Calculations on the pre-reaction complex for the gas-phase reaction CH3CH2SH + Si(O)(OSiH3)2 → Si(OH)(OSiH3)2(SCH2CH3) (singlet; second reactant: a molecular model of a silanone, which is an Si=O; surface modeled: silica) with ωB97X-D3(BJ) yield an entropy change from the isolated reactants at 298 K and 1 bar of -180.1 J/(mol K) and a Σq_Hirshfeld (atoms of reactant 1) of 0.40 e.
Calculations on the reactant complex of the gas-phase protolysis MoCl4 + HN(CH3)2 → Mo(N(CH3)2)Cl3 + HCl (triplet) with ωB97X-D3(BJ) yield an entropy change from the isolated reactants at 298 K and 1 bar of -170.2 J/(mol K), a Σq_Hirshfeld (atoms of reactant 1) of -0.20 e and a sum of atomic spin populations over the first reactant of 1.96.
With ωB97X-D3(BJ), we obtain for the reactant adduct in the vapor-phase protolysis step WO2Cl2 + HCOOH → WO2(HCOO)Cl + HCl (multiplicity = 1) an entropy change from the isolated reactants at 298 K and 1 bar of -170.2 J/(mol K) and a Σq_Hirshfeld (atoms of reactant 1) of -0.12 e.
Calculations on the post-reaction complex of the ligand exchange GaF3 + Al(CH3)3 → Ga(CH3)F2 + Al(CH3)2F in the gas phase (multiplicity = 1) with ωB97X-D3(BJ) yield an entropy change from the isolated reactants at 298 K and 1 bar of -166.3 J/(mol K), a r(F–Al) for the extra bond linking the two reactants of 1.84 Å, a F-Al MBO (additional reactant–reactant bond) of 0.58 and a Σq_Hirshfeld (atoms of reactant 1) of -0.09 e.
With ωB97X-D3(BJ), we obtain for the post-reaction complex of the ligand exchange SiF4 + AlH3 → SiHF3 + AlH2F in the gas phase (multiplicity = 1) an entropy change from the isolated reactants at 298 K and 1 bar of -112.7 J/(mol K), a r(F–Al) for the extra bond linking the two reactants of 2.04 Å, a F-Al MBO (additional reactant–reactant bond) of 0.30 and a Σq_Hirshfeld (atoms of reactant 1) of -0.11 e.
Calculations on the product adduct of the vapor-phase abstraction step InF3 + H → InF2 + HF (multiplicity: doublet) with ωB97X-D3(BJ) yield an entropy change from the isolated reactants at 298 K and 1 bar of -77.6 J/(mol K), a r(F–H) for the extra bond linking the two reactants of 1.50 Å, a F-H MBO (additional reactant–reactant bond) of 0.17, a Σq_Hirshfeld (atoms of reactant 1) of -0.16 e and a sum of atomic spin populations over the first reactant of 1.00.
Calculations on the reactant complex of the gas-phase ligand exchange Si(CH3)3(N(CH3)2) + AlH3 → SiH(CH3)2(N(CH3)2) + AlH2(CH3) (multiplicity = 1) with ωB97X-D3(BJ) yield an entropy change from the isolated reactants at 298 K and 1 bar of -171.0 J/(mol K), a r(N–Al) for the extra bond linking the two reactants of 2.04 Å, a N-Al MBO (additional reactant–reactant bond) of 0.51 and a Σq_Hirshfeld (atoms of reactant 1) of 0.32 e.
With ωB97X-D3(BJ), we obtain for the reactant complex of the gas-phase reaction MoOF4 + SiF(OH)(OSiH3)2 → MoO(OSiF(OSiH3)2)F3 + HF (singlet; second reactant: a molecular model of a silanol beside a fluoride; surface modeled: silica) an entropy change from the isolated reactants at 298 K and 1 bar of -186.2 J/(mol K) and a Σq_Hirshfeld (atoms of reactant 1) of -0.06 e.
With ωB97X-D3(BJ), we obtain for the post-reactive complex in the gas-phase reaction of TaF5 with HI to give TaF4I and HF (multiplicity = 1) an entropy change from the isolated reactants at 298 K and 1 bar of -125.4 J/(mol K) and a Σq_Hirshfeld (atoms of reactant 1) of -0.07 e.
Calculations on an intermediate species in the vapor-phase ligand exchange of Ni(CH2CHCH2)2 with SiH2Cl2 producing Ni(CH2CHCH2)Cl and SiH2ClCH2CHCH2 (singlet, whose only reacting bonds are the old Ni-C and the new Ni-Cl and the new Si-C, off the path) with ωB97X-D3(BJ) yield an entropy change from the isolated reactants at 298 K and 1 bar of -164.5 J/(mol K), a r(Ni–Si) for the extra bond linking the two reactants of 2.25 Å, a Ni-Si MBO (additional reactant–reactant bond) of 0.56 and a Σq_Hirshfeld (atoms of reactant 1) of 0.30 e.
With ωB97X-D3(BJ), we obtain for the prereaction complex for gas-phase formation of RuH(CH3O)(CO)3 from Ru(CO)3 and CH3OH by oxidative addition (OA) (multiplicity = 1) an entropy change from the isolated reactants at 298 K and 1 bar of -157.9 J/(mol K) and a Σq_Hirshfeld (atoms of reactant 1) of -0.22 e.
Calculations on the reactant complex of the gas-phase abstraction Ni(dmap)2 + H → Ni(CH3N(CH2)CH2CH(CH3)O)(dmap) + H2 (doublet; dmap: 1-dimethylamino-2-propoxide) with ωB97X-D3(BJ) yield an entropy change from the isolated reactants at 298 K and 1 bar of -88.0 J/(mol K), a r(Ni–H) for the extra bond linking the two reactants of 1.44 Å, a Ni-H MBO (additional reactant–reactant bond) of 0.92, a Σq_Hirshfeld (atoms of reactant 1) of 0.03 e and a sum of atomic spin populations over the first reactant of 0.98.